Calculated properties

| Crystal | Case | Functional | Remark | log₁₀ of the equilibrium fractional surface coverage of the undissociated molecule at 250 °C, reactions excluded |
|---|---|---|---|---|
| amorphous SiO2 with 4.1 OH/nm² | HfCl4 adsorbed on a full inhibitor layer of trimethoxy(phenyl)silane (bound by SiPh(OMe)3 + H* → SiC8H11O2* + CH4O; 2.1 per nm²), less one molecule per cell,, lateral cell area 1.45 nm², under 10 Pa of gas | transition-state theory on HSE06-D3(BJ)//r2SCAN+rVV10 | not checked against measurements; one patch of a glass that a learned potential made; the reference layer relaxed to a lower form; the slab has a lower form; with estimated vibrations | -0.1 |